At the DFT (PBEsol) level, LaMnCoGe [R3m] (remark: doubtful: it includes the strain energy of another functional's geometry) shows an energy of mixing from LaCo2Ge and LaMn2Ge in the R-3m structure of -14.67 meV/atom.